Crystal & Symmetry & Case & Theory & Remark & Result \\
\hline
ordered NbMnNiAl$_{0.75}$Ga$_{0.25}$ & P$\bar{4}$3m & - & DFT-PBEsol & - & density of states within about 0.4 eV of the Fermi level 0.844 states/eV per atom; energy of mixing from NbMnNiAl and NbMnNiGa in the F-43m structure -0.068 meV/atom \\
InB3P2As2 & Amm2 & neutral As vacancy, 72-atom cell, from the pure elements & DFT (LDA) & doubtful: it includes the strain energy of another functional's geometry & defect formation energy -0.10 eV \\
F$_{3}$Ni & R$\bar{3}$ & (11$\bar{2}$0) surface plane, film thickness 9.6 Å & DFT-PBEsol & - & net moment 0.25 μB/atom \\
Fe$_{2}$NiPd$_{2}$Pt$_{5}$ & P1 & - & DFT-r2SCAN & - & density of states within about 0.4 eV of the Fermi level 0.725 states/eV per atom; spin polarisation near the Fermi level -38.42 %; largest spin moment on one atom 3.419 μB; energy of mixing from FePdNi3 and FePdPt3 in the P-1 structure -21.13 meV/atom \\